Calculated properties

r²SCAN ΔSCF run on cubic scandium(III) oxide in No. 206, Mg-H pair (Mg_Sc–H_i), charge 0, on the Sc site with 6 O at 2.08 to 2.16 Å, atom: Mg with 1 H at 2.02 Å and 6 O at 2.05 to 2.19 Å, part of the defect (remark: such values missed their lab check, which had only other elements; the frozen core may make Mg's shifts 10 to 20% too large) finished: Mg 2p XPS chemical shift vs. Mg on the Sc site (q = -1) = 0.40 eV, Mg 2p BE shift due to initial-state effects, relative to the Mg-on-Sc defect at q = -1 = 0.42 eV, final-state contribution to the Mg 2p core-level shift relative to Mg on the Sc site in charge state -1 = -0.02 eV